We ran r²SCAN on CLaNb2Si2 (space group P4/mmm, tetragonal) and found that its volumetric mass density is 6.127 g/cm^3, its mean nearest-neighbour (NN) spacing is 2.362 angstrom, its lattice parameter along the a axis is 4.313 angstrom, its unit-cell edge length c is 5.725 angstrom and its mean distance between the niobium site and the 2 closest atoms is 2.156 angstrom. When O6RuSrTe (space group P312, trigonal) is calculated with r²SCAN, the volumetric mass density is 5.363 g/cm^3, the mean nearest-neighbour (NN) spacing is 2.016 angstrom, the lattice parameter along the a axis is 5.244 angstrom, the unit-cell edge length c is 5.361 angstrom and the mean distance between the ruthenium site and the 6 closest atoms is 1.997 angstrom. We ran r²SCAN on TaSn2 (space group P6422) and found that its volumetric mass density is 11.27 g/cm^3, its mean nearest-neighbour (NN) spacing is 2.916 angstrom, its lattice parameter along the a axis is 5.366 angstrom, its unit-cell edge length c is 7.416 angstrom and its shortest Sn nearest-neighbor distance is 2.916 angstrom. We ran r²SCAN on CuInO4Sb (space group Imma, orthorhombic) and found that its volumetric mass density is 6.372 g/cm^3, its mean nearest-neighbour (NN) spacing is 2.144 angstrom, its lattice parameter along the a axis is 6.383 angstrom, its cell length b is 6.557 angstrom, its unit-cell edge length c is 9.069 angstrom and its mean first-shell distance ⟨R⟩ for the O site is 2.138 angstrom. We ran r²SCAN+rVV10 on Al2CuGeO5 (space group P3m1, trigonal) and found that its volumetric mass density is 4.936 g/cm^3, its mean nearest-neighbour (NN) spacing is 1.983 angstrom, its lattice parameter along the a axis is 2.928 angstrom, its unit-cell edge length c is 12.24 angstrom and its mean distance between the aluminum site and the 3 closest atoms is 1.811 angstrom. We ran r²SCAN on CaCuSr4 (space group P4/mmm, tetragonal) and found that its volumetric mass density is 2.923 g/cm^3, its mean nearest-neighbour (NN) spacing is 3.646 angstrom, its lattice parameter along the a axis is 3.967 angstrom, its unit-cell edge length c is 16.39 angstrom and its mean distance between the copper site and the 8 closest atoms is 3.326 angstrom. We ran PBEsol on KRbSZn (space group F-43m, cubic) and found that its volumetric mass density is 3.152 g/cm^3, its mean nearest-neighbour (NN) spacing is 3.361 angstrom, its lattice parameter along the a axis is 7.763 angstrom and its mean distance between the sulfur site and the 8 closest atoms is 3.361 angstrom. We ran HSE06+D3 on CSe2 (space group P4_2/mnm, tetragonal) (at 2 GPa, started as P41212) and found that its volumetric mass density is 3.517 g/cm^3, its mean nearest-neighbour (NN) spacing is 1.683 angstrom and its shortest C nearest-neighbor distance is 1.683 angstrom.